DFT results

r²SCAN run on Cu4GeLa2Sb3 (P-4m2) finished: theoretical density = 7.692 g/cc, average nearest-neighbor distance ⟨dNN⟩ = 2.740 angstrom, lattice constant a = 4.480 angstrom, unit-cell edge length c = 10.43 angstrom, average distance from the Cu site to its first coordination shell = 2.602 angstrom
HSE06 run on Al2CoMn (P4/mmm), cell parameters taken from MnCoZn2 finished: magnetic moment = 1.31 Bohr magnetons per atom